formula & system & theory & remark & ⁸⁹Y principal hyperfine coupling constant (smallest in magnitude) [MHz] & ⁸⁹Y HFC principal value (middle in magnitude) [MHz] & yttrium-89 principal hyperfine coupling of greatest magnitude [MHz] \\
\hline
cubic yttrium(III) oxide & defect pair of a germanium-on-yttrium substitution and a nitrogen-on-oxygen substitution, charge +1, spin 1/2, on the Y site with 6 O at a mean 2.28 Å, about C1 symmetry, nucleus: Y with 5 O at 2.18 to 2.34 Å and 1 N at 2.61 Å, 2.61 Å from the atom with the most spin & HSE & the isotropic part lacks core polarization & -0.81 & -0.85 & -8.33 \\